DFT results

Within r2SCAN on r2SCAN+rVV10 geometries, the reaction Ge-Ge + HF → Ge-F + H-Ge of one molecule with one Ge-Ge bond in glassy GeSe (lowest identified by screening such bonds) (remark: barely checked against measurements; a learned potential made the glass; probably about 0.2 eV too low, to judge by coupled cluster on molecules) is found to have an energy of the transition state with respect to the separated reactants (free molecule and glass) of 0.71 eV.
Within rev-vdW-DF2 on r2SCAN+rVV10 geometries, the reaction Si-O + H2 → Si-H + H-O of one molecule with one Si-O bond in non-crystalline SiOₓ of composition x = 1.75 (Si40O70 cell) (at one Si–O bond taken as typical, 1.63 Å long and at 144° to the leaving atom's other bond, attacked Si coordinated to 3 O and 1 Si, leaving O to 2 Si) (remark: barely checked against measurements; the glass is a bond-switching model; probably about 0.2 eV too low, to judge by coupled cluster on molecules) is found to have an energy of the transition state with respect to the separated reactants (free molecule and glass) of 2.83 eV and an E_TS − E(lowest state of the molecule beside the bond) of 2.98 eV.
Within r2SCAN+rVV10, the reaction Si-O + H2S → Si-SH + H-O of one molecule with one Si-O bond in FSG (SiOF) with 7 at.% F (modeled as Si36F8O68) (one Si–O–Si linkage of 122° picked for low TS energy, reacting bond 1.62 Å, with 1 F and 3 O on the attacked Si and 2 Si on the leaving O) (remark: barely checked against measurements; the glass is a bond-switching model; probably about 0.2 eV too low, to judge by coupled cluster on molecules) is found to have an energy of the transition state with respect to the separated reactants (free molecule and glass) of 1.33 eV and an E_TS − E(lowest state of the molecule beside the bond) of 1.37 eV.
Within r2SCAN+rVV10, the reaction Si-O + HBr → Si-Br + H-O of one molecule with one Si-O bond in hydrogen-free a-SiOC containing 9 at.% carbon (Si42C10O64 cell) (representative scissile bond of 1.66 Å, attacked Si center bearing 3 O and 1 C, departing O 2-fold coordinated by Si with a bond angle of 129°) (remark: barely checked against measurements; the glass is a bond-switching model; probably about 0.2 eV too low, to judge by coupled cluster on molecules; the attacked bond doesn't fully break) is found to have an energy of the transition state with respect to the separated reactants (free molecule and glass) of 1.70 eV and an E_TS − E(lowest state of the molecule beside the bond) of 2.10 eV.
Within r2SCAN on r2SCAN+rVV10 geometries, the reaction S-S + NH3 → S-NH2 + H-S of one molecule with one S-S bond in glassy GeS2 (3 typical bonds, averaged) (remark: barely checked against measurements; a learned potential made the glass; probably about 0.2 eV too low, to judge by coupled cluster on molecules; many such bonds gave no path; at some sites it includes a lasting rearrangement of the glass) is found to have an energy of the transition state with respect to the separated reactants (free molecule and glass) of 2.06 eV.
Within r2SCAN on r2SCAN+rVV10 geometries, the reaction Sn-O + NH3 → Sn-NH2 + H-O of one molecule with one Sn-O bond in amorphous ZnSnO3 (lowest found in a search over such bonds) (remark: barely checked against measurements; a learned potential made the glass; probably about 0.2 eV too low, to judge by coupled cluster on molecules; the search is unsure in glasses with a metal; the attacked bond doesn't fully break; includes a lasting rearrangement of the glass; a higher saddle may lie on the way) is found to have an energy of the transition state with respect to the separated reactants (free molecule and glass) of 1.36 eV.
Within PBE0-D3(BJ) on r2SCAN+rVV10 geometries, the reaction Si-O + HCl → Si-Cl + H-O of one molecule with one Si-O bond in glassy HfSiO4 (2 typical bonds, averaged) (remark: barely checked against measurements; a learned potential made the glass; probably about 0.2 eV too low, to judge by coupled cluster on molecules; the search is unsure in glasses with a metal; many such bonds gave no path; the molecule may have easier ways to react; at some sites the attacked bond doesn't fully break) is found to have an energy of the transition state with respect to the separated reactants (free molecule and glass) of 2.21 eV.
The reaction Hf-O + NH3 → Hf-NH2 + H-O of one molecule with one Hf-O bond in amorphous HfAl2O5 (lowest found in a search over such bonds) was studied in PBE0-D3(BJ) on r2SCAN+rVV10 geometries (remark: barely checked against measurements; a learned potential made the glass; probably about 0.2 eV too low, to judge by coupled cluster on molecules; the search is unsure in glasses with a metal; the molecule may have easier ways to react; the attacked bond doesn't fully break; a higher saddle may lie on the way), where its energy of the transition state with respect to the separated reactants (free molecule and glass) equals -0.06 eV.
Within r2SCAN+rVV10, the reaction Nb-O + HF → Nb-F + H-O of one molecule with one Nb-O bond in glassy Nb2O5 (attack at the Nb of one NbO5 unit, 1.83 Å bond taken as typical, leaving O shared by 2 Nb with a bridging angle of 136°) (remark: barely checked against measurements; a learned potential made the glass; other bonds change too; probably about 0.2 eV too low, to judge by coupled cluster on molecules; the search is unsure in glasses with a metal; the attacked bond doesn't fully break; a higher saddle may lie on the way) is found to have an energy of the transition state with respect to the separated reactants (free molecule and glass) of 0.33 eV and an E_TS − E(lowest state of the molecule beside the bond) of 0.93 eV.
The reaction Si-N + CH3OH → Si-OCH3 + H-N of one molecule with one Si-N bond in amorphous SiOCN network in which 11% of the atoms are hydrogen (simulation cell Si40O40N18C10H14) (lowest identified by screening such bonds) was studied in r2SCAN on r2SCAN+rVV10 geometries (remark: barely checked against measurements; the glass is a bond-switching model; probably about 0.2 eV too low, to judge by coupled cluster on molecules; the attacked bond doesn't fully break), where its energy of the transition state with respect to the separated reactants (free molecule and glass) equals 0.41 eV.
The reaction Si-O + H2 → Si-H + H-O of one molecule with one Si-O bond in amorphous La2Si2O7 (at one 1.61 Å bond picked as typical, with the attacked Si bonded to 4 O, and the leaving O to 1 Si and 2 La at angles of 95° and 139° to the bond) was studied in r2SCAN on r2SCAN+rVV10 geometries (remark: barely checked against measurements; a learned potential made the glass; other bonds change too; probably about 0.2 eV too low, to judge by coupled cluster on molecules; the search is unsure in glasses with a metal; the attacked bond doesn't fully break), where its energy of the transition state with respect to the separated reactants (free molecule and glass) equals 2.69 eV.
The reaction La-O + H2O → La-OH + H-O of one molecule with one La-O bond in glassy La2O3 (at one representative 2.34 Å La–O bond, attacked La coordinated by 7 O, leaving O by 4 La at 96°, 102° and 102° to that bond) was studied in r2SCAN on r2SCAN+rVV10 geometries (remark: barely checked against measurements; a learned potential made the glass; other bonds change too; probably about 0.2 eV too low, to judge by coupled cluster on molecules; the search is unsure in glasses with a metal; the attacked bond doesn't fully break), where its energy of the transition state with respect to the separated reactants (free molecule and glass) equals 0.45 eV.
The reaction Si-O + H2S → Si-SH + H-O of one molecule with one Si-O bond in amorphous SiO2 with one OH group to six Si (modelled as Si36O75H6) (at one 1.61 Å bond picked as typical, with the attacked Si bonded to 4 O, and the leaving O to 2 Si at an angle of 156° to the bond) was studied in PBE0-D3(BJ) on r2SCAN+rVV10 geometries (remark: barely checked against measurements; the glass is a bond-switching model; probably about 0.2 eV too low, to judge by coupled cluster on molecules), where its energy of the transition state with respect to the separated reactants (free molecule and glass) equals 2.28 eV and its E_TS − E(lowest state of the molecule beside the bond) equals 2.48 eV.
The reaction B-O + H2 → B-H + H-O of one molecule with one B-O bond in BSG oxide with a 4:15 B-to-Si atomic ratio (simulation cell Si30B8O72) (site selected for a low-lying product state, B–O distance 1.38 Å, first shell of 3 O for the attacked B and 2 B for the leaving O, B–O–B = 130°) was studied in PBE0-D3(BJ) on r2SCAN+rVV10 geometries (remark: barely checked against measurements; the glass is a bond-switching model; probably about 0.2 eV too low, to judge by coupled cluster on molecules), where its energy of the transition state with respect to the separated reactants (free molecule and glass) equals 1.85 eV and its E_TS − E(lowest state of the molecule beside the bond) equals 1.97 eV.
The reaction Ta-N + H2 → Ta-H + H-N of one molecule with one Ta-N bond in glassy Ta3N5 (one 2.2 Å bond, chosen for its low-lying saddle point, between the attacked Ta (bonded to 6 N) and the leaving N (bonded to 4 Ta, at 96°, 98° and 160° to the bond)) was studied in r2SCAN on r2SCAN+rVV10 geometries (remark: barely checked against measurements; a learned potential made the glass; probably about 0.2 eV too low, to judge by coupled cluster on molecules; the search is unsure in glasses with a metal; the attacked bond doesn't fully break), where its energy of the transition state with respect to the separated reactants (free molecule and glass) equals 0.96 eV and its E_TS − E(lowest state of the molecule beside the bond) equals 0.37 eV.
Within HSE06-D3(BJ)//r2SCAN+rVV10, the reaction O-H* + Mn(EtCp)2 → O-Mn(EtCp)* + EtCpH (first ligand exchange) on α-phase Al2O3(0001) surface after hydroxylation, with an areal density of bridging OH of 15.3 nm⁻² (1.37 nm² supercell) (remark: r2SCAN+rVV10 missed its lab check on barriers; crowded by its periodic images; the gas's spin state is unsure) is found to have an apparent activation energy (TS relative to the separated reactants) of -0.83 eV.